| Compound | Symmetry | Case | Functional | Remark | As 3d core-level shift relative to the perfect crystal [eV] |
|---|---|---|---|---|---|
| zinc blende AsGa | - | point defect F_As, charge 0, atom: As with 4 Ga at 2.47 to 2.50 Å, 3.9 Å from the defect | PBEsol ΔSCF on r2SCAN geometries | such values missed their lab check; one k-point can split like atoms by about 0.3 eV | 0.08 |
| CuAu-I ordered As₂GaIn | P4̄m2 | point defect Ti_Ga, In and Ga in alternate (001) planes (the real alloy is mostly random), charge +1, atom: As with 1 Ti at 2.48 Å, 1 Ga at 2.51 Å and 2 In at 2.67 Å, 2.5 Å from the defect | PBEsol ΔSCF on r2SCAN geometries | such values missed their lab check; one k-point can split like atoms by about 0.3 eV | 0.08 |